First-principles data

Task: estimate the DFT (LDA) result for Ga3La in C2/m (remark: doubtful: it includes the strain energy of another functional's geometry).
Answer: ΔHf -0.63 eV/atom

Task: estimate the DFT-r2SCAN result for yttrium-site calcium (5-fold site) in Ir3Y5 in Cc (site fraction 1/20).
Answer: density of electronic states g(E) within roughly 0.4 eV on either side of the Fermi level 0.627 states/eV per atom